Computed values

Formula  Space group  Case  Theory  Remark  Result
Ga4AlP4Sb  Cm  (010) surface, 7.9 Å film  r2SCAN+rVV10+SOC  doubtful: it includes the strain energy of another functional's geometry  surface energy γ 0.91 J/m2
Ni3Cu4  C2/m  -  DFT-r2SCAN  -  E_f 0.13 eV atom⁻¹
ZnCo3Te4O12  P-1  -  N12  not the ground state  mean atomic volume 11.6 Å^3/atom
Nb3S4  P63/m  iridium substitutional on niobium (Ir_Nb), 1 in 12  DFT-r2SCAN  -  substitutional energy 3.22 eV
La2PdAs2  P63/mmc  neutral lanthanum self-interstitial (La_i), 30-atom cell  DFT-r2SCAN  -  displacement d_max of the most displaced host atom 0.565 angstrom
Sr2AsCl  R-3m  neutral antisite arsenic on the chlorine sublattice (As_Cl), 28-atom cell  DFT-r2SCAN  -  mean outward relaxation of the nearest neighbours around the defect -0.081 angstrom; displacement d_max of the most displaced host atom 0.091 angstrom
Mg2AgGaS4  I-42m  -  SevenNet-0 (machine-learned potential)  without LO-TO splitting  top zone-centre optical mode 313 cm^-1
ZrTiSe4  P2/m  platinum substitutional on titanium (Pt_Ti), 1 in 4  DFT-PBEsol  -  DOS within ~0.4 eV of E_F 0.248 states/eV per atom
CaYCu2Ge2  P-3m1  (11-20) surface, 4.2 Å film  HISS  -  computed energy gap 0.00 eV
CsMg4P2As  P4/mmm  germanium substitutional on arsenic (Ge_As), 1 in 4  mBJ  -  M_tot per cell 1 μB; maximum site-projected spin moment 0.197 μB
VPd14Al  P4/mmm  neutral vacancy on the palladium sublattice (v_Pd) (site 2 of 5), 32-atom cell, from the pure elements  MS-PBEl  doubtful: it includes the strain energy of another functional's geometry  E_f 1.37 eV
Mg3RuO6  R-3  manganese substitutional on ruthenium (Mn_Ru) (site 2 of 2), 1 in 4  HISS  -  M_tot per cell 7 μB; maximum site-projected spin moment 2.842 μB